ordered Mg₀.₅Zn₀.₅Se (space group P4̄m2, no. 115), P on the Mg site (P_Mg), an ordered alloy
functional: HSE06 hybrid DFT
P–Se nearest-neighbour bond length for charge +3: 2.24 Å
P dopant offset from the lattice site at q = +3: 0.02 Å
P–Se nearest-neighbour bond length for charge +2: 2.37 Å
P dopant offset from the lattice site at q = +2: 0.02 Å
P–Se nearest-neighbour bond length for charge 0: 2.38 Å
P dopant offset from the lattice site at q = 0: 1.12 Å